First-principles data

Mo2Re(001) surface [Fmmm], 6.6 Å slab by DFT (LDA) (remark: doubtful: it includes the strain energy of another functional's geometry) -> surface energy 3.40 J/m2
CuPt-ordered GaAlAs2 [R3m], neutral Ga-on-As antisite (next to 1 Al and 3 Ga), 64-atom cell, from the pure elements by DFT-r2SCAN (remark: doubtful: it includes the strain energy of another functional's geometry) -> defect formation energy 2.67 eV
ordered GeS0.5Se0.5 [Pmc21] by rVV10 (remark: doubtful) -> mean electron mass 0.32 m_e
bcc Ba, neutral C at an interstitial site (C_i), supercell size: 32 atoms by DFT-PBEsol -> density of states within about 0.4 eV of the Fermi level 1.452 states/eV per atom
CaBGeP, (100) film, ≈8-Å-thick layer with the outermost Ge substituted by Zr, indices in the ordered crystal's lattice basis by DFT (LDA) -> electron affinity 3.15 eV
B2 IrGa, Cu replacing Ir (CuIr), 1 of 16 replaced by DFT-r2SCAN -> lattice constant a 3.026 Å, mean distance from the doped site to its 8 nearest neighbours 2.575 Å, change in volume per atom -0.419 %
Li2ClF(110) surface [P4/mmm], 16.5 Å slab by DFT-PBEsol -> ionization energy 7.42 eV
Ga2AsBi [R3m], (11-20) surface, 8.5 Å film by PET-OMat-S (machine-learned potential) -> surface energy 0.31 J/m2
Si3CGe2(11-20) surface [P3m1], 5.5 Å slab by DFT-PBEsol -> surface energy 0.80 J/m2
Hg2STe [P3m1], (11-20) surface, 6.6 Å film by DFT-PBEsol -> mean distance to the nearest neighbour 2.569 Å, distance between the film's outermost nuclei 4.991 Å, shortest distance between two atoms 2.470 Å
ordered Cd0.5Zn0.5O [P3m1], neutral F at an interstitial site (F_i), supercell size: 36 atoms by DFT (LDA) (remark: doubtful) -> net spin moment of the cell 0.064 μB, largest spin moment on one atom 0.004 μB
SiO2(110) surface [I-4], 18.8 Å slab by PBE0@PBE -> ionization energy 9.92 eV; vs lab value: SiO2 (amorphous): ionisation energy = 9.4 eV
tetragonal HfO2 by DFT-PBEsol -> computed band gap 4.55 eV; vs lab value: HfO2 (monoclinic, P21/c): band gap = 6.0 eV (approximate)
MoSi(001) surface [P213], 7.3 Å slab by optB86b-vdW -> work function 4.36 eV
layered α-LiAlO2(11-20) surface, 8.5 Å slab by HSE06@PBE -> ionization energy 7.20 eV
Mn2Fe2Co(110) surface [C2/m], 11.1 Å slab by optB86b-vdW -> work function 4.57 eV